LAK on r²SCAN geometries predicts that F-43m InAs with [N_As] = 1.1×10²¹ cm⁻³ (6.25% of As sites) (periodically repeated neutral impurity, at the pure host's r2SCAN+rVV10 lattice constants, SOC not included) (remark: the same calculation in HSE06 missed its lab check) has a calculated change in the band gap on doping (between the host-like band edges) of -0.507 eV.